{"compound": "(110)-oriented NiAu₄ surface", "space_group": "#87", "system": "slab thickness = 8.9 Å", "method": "mBEEF", "work function [eV]": 5.29}
{"compound": "(100)-oriented La₃Si₂C₂ surface", "space_group": "#139", "system": "slab thickness = 5.7 Å", "method": "r2SCAN", "work function [eV]": 3.23}
{"compound": "(001)-oriented Ti₂NbIn surface", "space_group": "#63", "system": "slab thickness = 7.1 Å", "method": "PBEsol", "work function [eV]": 4.35}
{"compound": "Co2PtNi3", "space_group": "Amm2", "system": "(010) surface, 7.7 Å film", "method": "HSEsol", "remark": "doubtful: the run may have ended in a false, metastable or unconverged electronic or spin state", "work function [eV]": 4.44}
{"compound": "LaIrNi2", "space_group": "R3m", "system": "(11-20) surface, 8.4 Å film", "method": "PBEsol", "work function [eV]": 3.87}
{"compound": "(100)-oriented Nb₄WGe₃ surface", "space_group": "#140", "system": "slab thickness = 10.0 Å", "method": "PBEsol", "work function [eV]": 4.29}
{"compound": "(100)-oriented YRu₂CP surface", "space_group": "#63", "system": "slab thickness = 7.5 Å", "method": "PBEsol", "work function [eV]": 4.15}
{"compound": "RhPdAs", "system": "(101̄0) thin film, film thickness ~11 Å, plane indexed on the ordered lattice", "method": "SOGGA", "work function [eV]": 4.70}
{"compound": "(100)-oriented Sc₂Ru₃In surface", "space_group": "#65", "system": "slab thickness = 4.4 Å", "method": "r2SCAN", "work function [eV]": 3.90}
{"compound": "(100)-oriented NbTe₄ surface", "space_group": "#124", "system": "slab thickness = 13.0 Å", "method": "BEEF-vdW", "work function [eV]": 5.02}
{"compound": "(100)-oriented ZrCoSi surface", "space_group": "#62", "system": "slab thickness = 9.6 Å", "method": "HSE06", "work function [eV]": 4.80}
{"compound": "(101̄0)-oriented Mg₃RhAg₂ surface", "space_group": "#164", "system": "slab thickness = 3.9 Å", "method": "mTASK", "remark": "doubtful", "work function [eV]": 2.87}
{"compound": "(010)-oriented Ta₄CN surface", "space_group": "#12", "system": "slab thickness = 7.7 Å", "method": "r2SCAN+D3(BJ)", "work function [eV]": 3.67}
{"compound": "(001)-oriented Fe₂Co₃Pt₄ surface", "space_group": "#12", "system": "slab thickness = 7.5 Å", "method": "PBEsol+SOC", "work function [eV]": 4.61}
{"compound": "(100)-oriented Rh₄Co₅ surface", "space_group": "#139", "system": "slab thickness = 7.7 Å", "method": "HISS", "remark": "doubtful", "work function [eV]": 4.31}
{"compound": "Sr2Cu3Al6", "system": "(10-10) film, about 13 Å thick (on the ordered crystal's own axes)", "method": "LDA", "work function [eV]": 3.25}
{"compound": "Zr₃CoNi₂Al₃", "system": "(101̄0) thin film, film thickness ~12 Å, plane indexed on the ordered lattice", "method": "HSE06", "work function [eV]": 3.72}
{"compound": "CoNi2Al2", "system": "(001) film, about 7 Å thick (on the ordered crystal's own axes), with Cu for the outermost Ni", "method": "BLYP", "work function [eV]": 4.13}
{"compound": "Ir8Rh2Co", "space_group": "C2/m", "system": "(100) surface, 13.2 Å film", "method": "PBEsol", "work function [eV]": 5.01}
{"compound": "(101̄0)-oriented HfV₂B₆ surface", "space_group": "#191", "system": "slab thickness = 13.7 Å", "method": "PBEsol", "work function [eV]": 5.35}
{"compound": "(100)-oriented LaRh₂SbAs surface", "space_group": "#129", "system": "slab thickness = 6.6 Å", "method": "MS1", "work function [eV]": 3.86}
{"compound": "(100)-oriented CaCo₂Si₂N surface", "space_group": "#139", "system": "slab thickness = 3.7 Å", "method": "HSE06", "work function [eV]": 3.90}
{"compound": "KAg2", "space_group": "P63/mmc", "system": "(10-10) surface, 5.0 Å film", "method": "PBEsol", "work function [eV]": 2.60}
{"compound": "(001)-oriented MgRh₄Ge₆ surface", "space_group": "#121", "system": "slab thickness = 13.6 Å", "method": "r2SCAN+SOC", "work function [eV]": 5.07}